Simulation summary

Within HSE06//r²SCAN+rVV10, a single Co adatom on monolayer WS2 (remark: the same calculation in r2SCAN+rVV10 missed its lab check on barriers) is found to have a hopping diffusion barrier in the easiest direction of 0.705 eV. Within ωB97M-V//ωB97X-D3(BJ), the dissociation of HBr⁺ in vacuum into a neutral bromine atom and a singly charged hydrogen cation (remark: not checked against measurements) is found to have a dissociation energy at 0 K of 5.61 eV. The etch step (*O)3Si(OCH3) + HF(g) → (*O)3SiF + CH3OH(g) (HF replacing OCH3) on α-cristobalite SiO2(101) surface with 4.9 single silanols/nm² (lateral cell size: 1.63 nm²) was studied in RPBE//r²SCAN+rVV10 (remark: not checked against measurements), where its adsorption energy before reaction (negative if bound) equals -0.43 eV, its reaction energy (from the separated reactants to the separated products) equals -0.52 eV, its reaction energy (from the separated reactants to the adsorbed products, before desorption) equals -0.78 eV and its desorption energy of the gaseous product equals 0.26 eV. MoOF4* + BH2* → MoOF3* + BH2F* on Mo(110) was studied in non-spin-polarized r²SCAN+rVV10//rev-vdW-DF2 (remark: the same calculation in rev-vdW-DF2 missed its lab check; these minima needn't be the lowest), where its forward barrier from the local minimum just before the transition state equals 0.908 eV and its reverse barrier from the local minimum just after the transition state equals 0.823 eV. A recoil event initiated on the oxygen sublattice of MgO (No. 225) (primary knock-on atom with 6 bonds to magnesium, 0 K simulation cell of 184 atoms, launched roughly 3° off [111] and 53° from head-on toward a bonded neighbor, launch line passing 0.2 Å from the magnesium atom 3.6 Å ahead) was studied in r²SCAN molecular dynamics (remark: this method missed its lab check in oxides; from the kinematics of one head-on collision with a free atom), where its minimum Xe ion energy to give the threshold recoil (for any lasting damage) equals 167 eV and its minimum electron energy to give the threshold recoil (for any lasting damage) equals 350 keV. Within PBEsol (partly with r²SCAN force constants) + T-matrix and Boltzmann transport, copper in an interstitial position in cubic GaAs (q = +1, defect density 1×10²⁰ cm⁻³, without phonon-carrier scattering) (remark: the same calculation in r2SCAN missed its lab check on dopants that give free carriers; the defect's scattering is probably a little low; rough, as an atom is too loosely held to be harmonic; rough, as it relaxed to another structure than r2SCAN's; that move may be an artifact of one k-point) is found to have a mean phonon-defect scattering rate (0.5 THz) of 0.12 ns⁻¹, a mean phonon-defect scattering rate (1 THz) of 30 ns⁻¹, a mean phonon-defect scattering rate (1.5 THz) of 35 ns⁻¹, a mean phonon-defect scattering rate (2 THz) of 65 ns⁻¹, a mean phonon-defect scattering rate (3 THz) of 73 ns⁻¹ and a mean phonon-defect scattering rate (4 THz) of 12 ns⁻¹. Complex of one Al atom on an Mo site and one Mo vacancy in Al8Mo3 (No. 12) (β = 101°) was studied in DFT (PBEsol) (remark: the same calculation in r2SCAN missed its lab check on diffusion in compounds; a lower path may exist), where its migration barrier (along a) equals 5.32 eV, its activation energy of diffusion, formation plus migration (along a, stoichiometric crystal at 300 °C) equals 8.54 eV, its migration barrier counted from the lowest metastable state on its path (along a) equals 4.75 eV, its migration barrier (along b) equals 3.90 eV, its activation energy of diffusion, formation plus migration (along b, stoichiometric crystal at 300 °C) equals 7.12 eV and its migration barrier counted from the lowest metastable state on its path (along b) equals 3.21 eV. Within r2SCAN meta-GGA, F on O's site in amorphous Ga-Zn oxide (Ga:Zn = 1:1) (at an O site originally bonded to Ga at 1.84 Å, Ga at 1.89 Å, Zn at 1.91 Å, Fermi level at the conduction band minimum, against ½F2 and ½O2) (remark: a learned potential made the glass; not checked against measurements; one site in one model; includes a lasting rearrangement of the glass) is found to have a formation energy (charge +1) of -0.26 eV and a formation energy (charge -1) of 0.38 eV. Within transition-state theory on rev-vdW-DF2//r²SCAN+rVV10 (no better than guessing on published processes), the initial uptake of bis(ethylcyclopentadienyl)ruthenium with no inhibitor on bare W(110) versus methylated amorphous SiO2 (a model of SiOCH), with 2.8 Si-CH3 and 1.4 OH per nm² (precursor at 10 Pa) (remark: this method missed its lab check on sticking probabilities; first steps on ideal surfaces, not a film's selectivity; one patch of a glass that a learned potential made; the limits are for a further step that takes 1 s or no time; the slab may have a lower form; this approach missed its lab check on selectivity; uptake on SiOCH may be too high; uptake on W(110) may be too high) is found to have a lower limit of log10 of the uptake rate on W(110) over that on SiOCH (150 °C) of 19.1 and a upper limit of log10 of the uptake rate on W(110) over that on SiOCH (150 °C) of 22.0. the homogeneous gas reaction in which NbF5 and SiCl4 swap ligands to yield NbClF4 and SiCl3F was studied in transition-state theory with Eckart tunneling on ωB97M-V//ωB97X-D3(BJ) (remark: not checked against measurements), where its log10 of the reaction probability per collision (100 °C, high-pressure limit) equals -13.3, its log10 of the reaction probability per collision (200 °C, high-pressure limit) equals -11.6, its log10 of the reaction probability per collision (300 °C, high-pressure limit) equals -10.4 and its log10 of the reaction probability per collision (400 °C, high-pressure limit) equals -9.6. the step BH3* + Cl* → BH2* + HCl* on Rh(111) with a preadsorbed Cl coverage of 4.0 nm⁻² (periodic surface cell of 1.01 square nanometres) was studied in optB88-vdW//rev-vdW-DF2 (remark: the same calculation in rev-vdW-DF2 missed its lab check on clean surfaces' barriers; only an estimate, as no saddle converged; the clean surface's value is doubtful; the top lies below the separated reactants or products), where its energy of the transition state less that on the clean surface, both relative to the gas equals 0.00 eV. Within rev-vdW-DF2//r²SCAN+rVV10, the reaction Br* + H* → HBr(g) (recombinative desorption) at the two atoms of one dimer (Ge-Br and Ge-H) on otherwise H-covered Si(001)-2×1 (2.36 nm² cell) (remark: r2SCAN+rVV10 missed its lab check on barriers; the saddle may be that of another motion) is found to have an activation barrier of 1.74 eV, a reverse barrier (from the adsorbed products) of 0.06 eV and an overall barrier (largest rise from any state to a later one, desorption included) of 2.07 eV. An O atom (bonded to 2 In, 1 Ga and 1 Zn; 3.85 Å from the defect) at interstitial H (charge -1; as H on metal; nearest metals In at 1.9 Å, Zn at 2.1 Å, Ga at 2.1 Å, Zn at 2.3 Å and In at 3.1 Å) in a-InGaZnO4 was studied in r2SCAN meta-GGA (remark: such values missed their lab check; a learned potential made the glass; usually not the lowest form at this charge), where its quadrupole coupling C_Q of ¹⁷O equals -3.29 MHz and its field-gradient asymmetry η equals 0.46. Within r²SCAN + a Boltzmann size-effect model, Li5Ni3N3 (No. 189) ((0001) single crystal, transport along [11-20], fully diffuse surface scattering (p = 0)) (remark: not checked against measurements; its bulk resistivity comes from a calculation that missed its lab check) is found to have a thin-film resistivity at 295 K (5 nm thick) of 804 μΩ cm, a thin-film resistivity at 295 K (10 nm thick) of 419 μΩ cm and a thin-film resistivity at 295 K (20 nm thick) of 227 μΩ cm. Within r²SCAN+rVV10, a rearranged form of bare β-Ga2O3(010), after replacing 0.7 O per nm² by 2 Cl each (1.37 nm² cell) (remark: a rebuilt layer, which a real surface needn't reach; from a provisional projection) is found to have a mean Cl-Ga ICOHP (added Cl bonded to 2 Ga) of -4.32 eV and a mean Cl-Ga bond order ICOBI (added Cl bonded to 2 Ga) of 0.56. Within rev-vdW-DF2, inward diffusion of H at the Si-terminated PtSi(011) surface (axes b < a < c, 1.3 H atoms/nm², from its most stable site up to 2.37 Å deep to that 2.37 to 4.73 Å deep) (remark: not checked against measurements; a host atom moved far off its site; a lower route may have been missed) is found to have an overall barrier (without zero-point energy) of 0.75 eV, a zero-point correction to the barrier of 0 eV and a rate prefactor (300 °C) of 8.3e+12 s⁻¹. Within r²SCAN-D4//ωB97X-D3(BJ), the gas-phase dissociative ionization e⁻ + RhBr4 → RhBr3⁺ + Br + 2 e⁻ (remark: not checked against measurements; a ground state's spin is unsure) is found to have a thermochemical threshold energy at 0 K of 10.95 eV. Within HSE06 hybrid DFT, tin on the tellurium site in α-TeO2 is found to have a distance from the Sn atom to its nearest neighbour, O (charge 0) of 1.94 Å, a displacement of the Sn atom from the lattice site (charge 0) of 0.37 Å, a distance from the Sn atom to its nearest neighbour, O (charge -2) of 2.13 Å and a displacement of the Sn atom from the lattice site (charge -2) of 0.24 Å. Within ωB97M-V//ωB97X-D3(BJ), the unimolecular decomposition SnCl3Br⁻ → Cl + SnCl2Br⁻ in vacuum (remark: not checked against measurements) is found to have a dissociation energy at 0 K of 1.98 eV. an adlayer of atomic I on Si/Ti-terminated C54-TiSi2(131) (axes a < b < c) (1.11 nm² cell) was studied in RPBE//rev-vdW-DF2 (remark: not checked against measurements), where its mean formation energy per adsorbate (6.3 per nm², against I2(g)) equals -1.14 eV, its mean formation energy per adsorbate (7.2 per nm², against I2(g)) equals -0.92 eV and its mean formation energy per adsorbate (8.1 per nm², against I2(g)) equals -0.74 eV. Within binary-encounter-Bethe (BEB) theory on Hartree-Fock orbitals with an ωB97M-V threshold, gaseous CrOBr3 (name: tribromooxochromium) (remark: not checked against measurements; its ionization threshold is unsure; Hartree-Fock's electronic state may differ from DFT's) is found to have a total electron-impact ionization cross section at 12 eV of 0.250 Å², a total electron-impact ionization cross section at 15 eV of 2.23 Å², a total electron-impact ionization cross section at 20 eV of 5.84 Å², a total electron-impact ionization cross section at 30 eV of 10.4 Å², a total electron-impact ionization cross section at 50 eV of 14.0 Å² and a total electron-impact ionization cross section at 70 eV of 14.7 Å². Sulfur on the oxygen site in baddeleyite (ZrO2) (on O bonded to 3 Zr at 2.09 Å on average, magnetization 0 μB per cell at charge +6 and 1 μB per cell at charge +5, not the lowest-energy form at charge +5) was studied in DD-r²SCAN (remark: it has rearranged away from the named sites; one charge is never the lowest (negative U); an unsure charge correction; such values missed their lab check), where its relaxation energy (charge +6, from the geometry of charge +5) equals 1.02 eV, its Huang Rhys factor (charge +6, from the geometry of charge +5) equals 21, its effective phonon energy (charge +6, along the +6/+5 configuration coordinate) equals 42 meV and its effective phonon energy (charge +5, along the +6/+5 configuration coordinate) equals 40 meV. Within DFT (PBEsol), Cu self-diffusion along the Σ17 (410)[001] symmetric tilt grain boundary in fcc Cu (remark: the same calculation in r2SCAN missed its lab check; may depend on the cell's width) is found to have an activation energy in the easiest direction minus the bulk's of -1.66 eV. Within LAK on r²SCAN geometries, the metal atom (of those within 4 Å) whose 1s level changes most at an O vacancy (charge +2) in amorphous In-Ga-Zn oxide (In:Ga:Zn = 3:1:1) (remark: such values missed their lab check; a learned potential made the glass; some sites include a lasting rearrangement of the glass) is found to have a size of the quadrupole coupling C_Q of ⁶⁷Zn (mean over 5 sites where that is Zn) of 42.4 MHz, a size of the quadrupole coupling C_Q of ⁶⁷Zn (lowest of 5 sites where that is Zn) of 22.3 MHz, a size of the quadrupole coupling C_Q of ⁶⁷Zn (highest of 5 sites where that is Zn) of 52.6 MHz and a scatter (1σ) of the size of the quadrupole coupling C_Q of ⁶⁷Zn (over 5 sites where that is Zn) of 11.9 MHz. Within r²SCAN+rVV10, Mg-doped monoclinic Hf0.5Zr0.5O2 (P21/c) with Mg on 3.12% of cation sites and charge-compensating vacancies on 1.56% of O sites (ε_xx = ε_yy = 0% referred to the polar phase's (111) plane, this phase's own lowest-energy orientation, one SQS realization, Zr16Hf15MgO63) (remark: not checked against measurements; the monoclinic phase is strongly distorted) is found to have a shortest edge of the pseudocubic cell of 5.069 Å, a middle edge of the pseudocubic cell of 5.174 Å and a longest edge of the pseudocubic cell of 5.383 Å. The band of the antisymmetric deformation of GeH3 bonded to Si (4 modes per cell) at the reacting site after the step Ge2H6(g) → GeH3* + GeH3* (at the two atoms of one dimer (bare Si and bare Si)) on Si0.25Ge0.75(001)-(2×1) with all other surface sites capped by H (slab model with a cell area of 2.5 nm²) was studied in DFT (PBEsol) (remark: not checked against measurements; the product may have lower forms), where its infrared intensity (per cell, field normal to the surface) equals 2.3 km/mol. A tin–fluorine defect pair (Sn_{Si}–F_{i}) in diamond cubic Si (No. 227) (charge 0, spin 1/2, about Cs symmetry, nucleus: Sn with 1 F at 2.20 Å and 3 Si at 2.51 Å, part of the defect and with the most spin) was studied in DD-PBE0 on HSE06 geometries (remark: this charge is never the stable one; probably depends on the cell's size; the isotropic part lacks core polarization), where its isotropic ¹¹⁹Sn hyperfine coupling a equals -884 MHz and its axial ¹¹⁹Sn hyperfine coupling b (A∥ = a + 2b) equals -134 MHz. Within r2SCAN meta-GGA, an O atom (bonded to 1 In and 2 Ga; 3.87 Å from the defect) at an O vacancy holding two H (charge +2; as one H on metal and a hydroxyl; the missing O was bonded to 1 In, 1 Ga and 2 Zn; nearest metals Ga at 1.7 Å, Zn at 2.1 Å, Zn at 2.3 Å, In at 2.8 Å and Ga at 3.5 Å) in amorphous 1:3:2 indium-gallium-zinc oxide (remark: such values missed their lab check; a learned potential made the glass) is found to have a quadrupole coupling C_Q of ¹⁷O of 4.32 MHz and a field-gradient asymmetry η of 0.18. the reaction Ru(PhEt)(chd)* → Ru(PhEt)* + chd* on Ru(0001) precovered with 10.1 H per nm² (1.59 nm² cell, PhEt: ethylbenzene, chd: 1,3-cyclohexadiene) was studied in RPBE//rev-vdW-DF2 (remark: the search may have missed a lower arrangement of the layer; the clean surface's value is doubtful; only an estimate, as no saddle converged; it binds differently on the clean surface), where its energy of the transition state less that on the clean surface, both relative to the gas equals 1.72 eV. Within scalar-relativistic r²SCAN, an isolated neutral Be–B atom pair (positive sign corresponds to δ+ on B, lowest electronic state obtained) is found to have a dipole moment (0.25 Å apart) of -0.51 D, a dipole moment (0.3 Å apart) of -0.65 D, a dipole moment (0.35 Å apart) of -0.78 D, a dipole moment (0.4 Å apart) of -0.93 D, a dipole moment (0.45 Å apart) of -1.08 D and a dipole moment (0.5 Å apart) of -1.23 D. Within HISS, oxygen vacancy with incorporated sulfur near the interface between amorphous Al2O3 and the amorphous InGaZnO4 beneath it (z = 2.0 Å into amorphous Al2O3, with z = 0 at interface 1) (remark: one site in one model; not checked against measurements) is found to have a binding energy (positive if bound) relative to a free S atom (charge +1 before and after) of 2.95 eV and a binding energy (positive if bound) relative to a free S atom (charge 0 before and after) of 4.27 eV. the gas-phase dissociative electron attachment e⁻ + Zn(tBu)2 → Zn(tBu) + tBu⁻ was studied in PBE0-D3(BJ)//ωB97X-D3(BJ) (remark: not checked against measurements), where its thermochemical threshold energy at 0 K equals 2.42 eV.